First-principles data

LaAlO₃ in the amorphous state, reaction La-O + HF → La-F + H-O of one molecule with one La-O bond, at one 2.5 Å bond picked as typical, with the attacked La bonded to 6 O, and the leaving O to 1 Al and 3 La at angles of 94°, 98° and 141° to the bond, before the molecule comes / r²SCAN+rVV10 (remark: a learned potential made the glass) / attacked-La Bader charge: 2.17 e / QTAIM charge of the leaving O atom: -1.52 e
La₂Si₂O₇ in the amorphous state, reaction La-O + H2O → La-OH + H-O of one molecule with one La-O bond, at one 2.64 Å bond picked as typical, with the attacked La bonded to 8 O, and the leaving O to 1 Si and 3 La at angles of 94°, 98° and 113° to the bond, at the transition state / r²SCAN+rVV10 (remark: a learned potential made the glass; other bonds change too; the attacked bond doesn't fully break; a higher saddle may lie on the way) / attacked-La Bader charge: 2.20 e / QTAIM charge of the leaving O atom: -1.47 e / Bader effective charge of the O atom originating from the molecule: -1.34 e / AIM charge on the hydrogen atom being transferred: 0.62 e